Simulation summary

| crystal | symmetry | method | result |
|---|---|---|---|
| Sc$_{3}$GaAlN$_{5}$ | I4mm | DD-r2SCANH | calculated min. direct gap 1.493 eV |
| Cd$_{2}$GeSiN$_{4}$ | I$\bar{4}$ | DFT-LDA | lowest Γ-point phonon frequency excluding acoustic modes (imaginary reported as negative) 127.0 1/cm |